When NbGeSb (space group P4/nmm) is calculated with DFT (r2SCAN), the calculated band gap is 0.00 eV.